{"compound": "Ru2Pt5AgAl7", "space_group": "Cm, No. 8", "system": "silicon substitutional on aluminum (site 4 of 7), on 1 of 21 sublattice sites", "method": "r²SCAN", "unit cell dimension a [Å]": 6.863, "unit cell dimension b [Å]": 3.990, "unit cell dimension c [Å]": 19.10, "doped-site bond distance d_avg, averaged over the 10 nearest neighbours [Å]": 2.819, "relative change in volume per atom [%]": 0.306}
{"compound": "La3Pt2CuIn3", "space_group": "P-62m, No. 189", "method": "GGA-PBEsol", "min. optical phonon freq. at Γ (imag. as negative) [cm-1]": 72.08}
{"compound": "Ca4GaSb", "space_group": "P4/mmm, No. 123", "system": "neutral antimony vacancy defect, vs. pure elements, 24 atoms/cell", "method": "r²SCAN", "defect formation energy [eV]": 4.17}
{"compound": "HfTiGe4(110) surface", "space_group": "C2/m, No. 12", "system": "11.8-Å-thick slab", "method": "r²SCAN", "electron work function [eV]": 4.37}
{"compound": "BaAgI3(001) surface", "space_group": "C2/m, No. 12", "system": "15.2-Å-thick slab", "method": "HSE", "calculated electronic band gap [eV]": 3.71}
{"compound": "Hg3Zn2Se5", "space_group": "Cm, No. 8", "system": "bismuth substitutional on mercury (site 2 of 3), on 1 of 9 sublattice sites", "method": "HSE", "remark": "doubtful: it includes the strain energy of another functional's geometry", "substitution energy E_sub [eV]": 1.25}
{"compound": "VTi3C3N", "space_group": "R3m, No. 160", "system": "phosphorus substitutional on nitrogen, on 1 of 4 sublattice sites", "method": "GGA-PBEsol", "density of states within about 0.4 eV of the Fermi energy [states/eV per atom]": 0.342}
{"compound": "AgCu2GaS4", "space_group": "Pmn21", "system": "(010) surface, 12.7 Å film", "method": "GGA-PBEsol", "surface energy γ [J m-2]": 0.53}
{"compound": "Hf3Ti2In", "system": "(010) surface slab, ~13 Å slab cut parallel to {110} of the tetragonal parent structure, with Al occupying the outermost Ti sites", "method": "GGA-PBEsol", "⟨d_NN⟩ [Å]": 2.967, "thickness between the outermost atoms [Å]": 11.08, "distance from a substituted site to the nearest host atom in the film [Å]": 2.977}
{"compound": "ZrMo4(100) surface", "space_group": "I4/m, No. 87", "system": "7.2-Å-thick slab", "method": "HSEsol", "electron work function [eV]": 4.43}
{"compound": "orthorhombic CuGeO3", "space_group": "Pmma, No. 51", "system": "ruthenium substitutional on germanium, dopant: Ru, 25%", "method": "r2SCANh", "remark": "not the ground state; doubtful", "total spin moment m_s of the cell [μB]": 4}
{"compound": "CaMgCu(100) surface", "space_group": "Pbcm, No. 57", "system": "17.1-Å-thick slab", "method": "HSEsol", "calculated electronic band gap [eV]": 0.00}
{"compound": "Sr3Mg2", "space_group": "P4/mbm, No. 127", "method": "r²SCAN", "density of states within about 0.4 eV of the Fermi energy [states/eV per atom]": 1.008}
{"compound": "W3Mo(100) surface", "space_group": "I4/mmm, No. 139", "system": "11.1-Å-thick slab", "method": "PET-OMat-S (machine-learned potential)", "surface energy γ [J m-2]": 3.10}
{"compound": "HfAuAg", "system": "(110) surface slab, ≈8 Å thick, Ag → Hg substitution at the outermost Ag sites", "method": "HISS", "electron work function [eV]": 4.58}
{"compound": "Cd4HgS4Se(11-20) surface", "space_group": "R3m, No. 160", "system": "8.3-Å-thick slab", "method": "r2SCAN+D3(BJ)", "electron affinity χ [eV]": 4.32}
{"compound": "KLuO2", "space_group": "R-3m", "system": "(11-20) surface, 6.7 Å film", "method": "HSE", "⟨d_NN⟩ [Å]": 2.265, "slab thickness d between the centres of the outermost atoms [Å]": 5.619, "closest atom–atom distance [Å]": 2.065}
{"compound": "Zr2TaGe6(001) surface", "space_group": "C222, No. 21", "system": "20.8-Å-thick slab", "method": "GGA-PBEsol", "electron work function [eV]": 3.71}
{"compound": "V7Rh(100) surface", "space_group": "I4/mmm, No. 139", "system": "4.2-Å-thick slab", "method": "PBEsol+DMFT", "maximum long-time d-shell magnetic moment in the paramagnetic phase [μB]": 0.503, "maximum short-time (τ = 0) d-shell moment [μB]": 2.039, "QP mass enhancement": 1.430}
{"compound": "Sc4CP2", "space_group": "Pbam", "system": "(010) surface, 15.5 Å film", "method": "GGA-PBEsol", "density of states within about 0.2 eV of the Fermi energy [states/eV per atom]": 0.840}
{"compound": "SrZnO2(100) surface", "space_group": "Pnma, No. 62", "system": "8.7-Å-thick slab", "method": "LDA", "remark": "doubtful: the cells may differ in a second way, such as a distortion that only some of them made, so their differences needn't come from the stated change", "electron affinity χ [eV]": 3.55}
{"compound": "Ag2ZnSiS4", "space_group": "Pc", "system": "As substituting for S (site 2 of 4), 1 in 16", "method": "PET-OMat-S (machine-learned potential)", "substitution energy E_sub [eV]": 1.73}
{"compound": "YNiAlGa", "space_group": "Cmc21, No. 36", "method": "r²SCAN", "volume per atom [A^3/atom]": 17.4}
{"compound": "Hf2WGa3", "space_group": "R-3m, No. 166", "method": "r²SCAN", "density of states within about 0.4 eV of the Fermi energy [states/eV per atom]": 0.467, "modulus of rigidity (Hill average) [GPa]": 94.43, "E_Hill [GPa]": 236.5, "elastic tensor component C11 [GPa]": 263.2, "elastic tensor component C12 [GPa]": 93.41, "elastic tensor component C13 [GPa]": 107.5}